Simulation summary

Crystal & Case & Method & Remark & Nickel 2p3/2 core-electron binding energy shift (ΔCEBE) from the same level in the substrate [eV] \\
\hline
clean Ni(111) & surface Ni atom (bonded to H and 9 Ni; level with the adsorbate-free surface's top heavy atom; one of 4 alike) beside the adsorbed product of the step H2 → H* + H* (H2 dissociates at a bond to H), θ = 1.20 nm⁻² & RPBE ΔSCF on r2SCAN+rVV10 geometries & the product may have lower forms; about the mean of a spin-split line & -0.21 \\